[r²SCAN+rVV10] Tl3VO4 [#44]: mass density = 7.99 g cm⁻³, E_hull (compound itself excluded from the hull) = -32 meV atom⁻¹, cohesion energy = 4.59 eV/atom
[r²SCAN+rVV10] LiV2Al2C [P63/mmc]: mass density = 3.61 g cm⁻³, E_hull (compound itself excluded from the hull) = 99 meV atom⁻¹, cohesion energy = 4.81 eV/atom, electronic density of states at the Fermi level N(EF) = 0.57 per eV per atom
[r²SCAN] Ba4Hf2TaO10 [#139]: mass density = 8.02 g cm⁻³, E_hull (compound itself excluded from the hull) = 25 meV atom⁻¹, cohesion energy = 6.77 eV/atom, electronic density of states at the Fermi level N(EF) = 0.16 per eV per atom
[PBEsol] TlBiMoO5 [#2]: mass density = 6.69 g cm⁻³, E_hull (compound itself excluded from the hull) = 41 meV atom⁻¹
[r²SCAN] CsFe6Co14Ga10 [#115]: mass density = 7.76 g cm⁻³, E_hull (compound itself excluded from the hull) = 51 meV atom⁻¹, cohesion energy = 4.17 eV/atom, electronic density of states at the Fermi level N(EF) = 0.33 per eV per atom
[r²SCAN] CuTi2N3 [#166]: mass density = 5.16 g cm⁻³, cohesion energy = 5.86 eV/atom
[r²SCAN] Li2AgSc3S6 [#157]: mass density = 3.10 g cm⁻³, E_hull (compound itself excluded from the hull) = 25 meV atom⁻¹, cohesion energy = 4.78 eV/atom
[r²SCAN] VP2O7 [#2]: mass density = 2.98 g cm⁻³, E_hull (compound itself excluded from the hull) = -14 meV atom⁻¹, cohesion energy = 5.57 eV/atom
[r²SCAN] Ba3PtN [#63]: mass density = 6.58 g cm⁻³, E_hull (compound itself excluded from the hull) = 172 meV atom⁻¹, cohesion energy = 3.86 eV/atom, electronic density of states at the Fermi level N(EF) = 0.54 per eV per atom
[r²SCAN] Hf4CN3 [#221]: mass density = 13.50 g cm⁻³, E_hull (compound itself excluded from the hull) = 13 meV atom⁻¹, cohesion energy = 7.66 eV/atom, electronic density of states at the Fermi level N(EF) = 0.26 per eV per atom
[r²SCAN+rVV10] LuTaOs2 [#225]: mass density = 18.29 g cm⁻³, E_hull (compound itself excluded from the hull) = 41 meV atom⁻¹, cohesion energy = 7.96 eV/atom, electronic density of states at the Fermi level N(EF) = 0.11 per eV per atom
[r²SCAN] In2W3O12 [#230]: mass density = 5.51 g cm⁻³, E_hull (compound itself excluded from the hull) = 55 meV atom⁻¹, cohesion energy = 5.82 eV/atom
[r²SCAN] La8LuSc7SbAsSe12S8Br2 [#1]: mass density = 5.15 g cm⁻³, E_hull (compound itself excluded from the hull) = 49 meV atom⁻¹, cohesion energy = 5.31 eV/atom
[r²SCAN+rVV10] Sm3AsS3 [#161]: mass density = 6.64 g cm⁻³, E_hull (compound itself excluded from the hull) = 26 meV atom⁻¹
[r²SCAN+rVV10] Zr3Ni2CuSn3 [#44]: mass density = 7.82 g cm⁻³, E_hull (compound itself excluded from the hull) = 27 meV atom⁻¹, cohesion energy = 5.34 eV/atom, electronic density of states at the Fermi level N(EF) = 0.29 per eV per atom
[r²SCAN] 4H-Au: mass density = 18.63 g cm⁻³, E_hull (compound itself excluded from the hull) = 2 meV atom⁻¹, cohesion energy = 3.42 eV/atom, electronic density of states at the Fermi level N(EF) = 0.27 per eV per atom [observed: Au (Fm-3m): density 19.3 g/cm³ (pure), cohesive energy 3.82 eV per atom (298 K)]